Task: estimate the DD-PBE0 on HSE06 geometries result for a defect pair of a N-site vacancy and a substitutional B impurity at the Al site (V_{N}–B_{Al}) in AlN (charge 0, spin 1/2, about Cs symmetry, nucleus: Al with 3 N at 1.89 to 1.90 Å, 3.36 Å from the atom with the most spin) (remark: the isotropic part lacks core polarization).
Answer: isotropic ²⁷Al hyperfine coupling a 35.5 MHz and axial ²⁷Al hyperfine coupling b (A∥ = a + 2b) 4.59 MHz

Task: estimate the PBEsol on HSE06 geometries result for a defect pair of a substitutional Y impurity at the Al site and a substitutional Y impurity at the Al site (Y_{Al}–Y_{Al}) in corundum (Al2O3) (charge +2, spin 1, about C1 symmetry, nucleus: Al with 6 O at 1.83 to 1.98 Å, 1.87 Å from the atom with the most spin) (remark: the isotropic part lacks core polarization).
Answer: isotropic ²⁷Al hyperfine coupling a -6.74 MHz and axial ²⁷Al hyperfine coupling b (A∥ = a + 2b) 0.24 MHz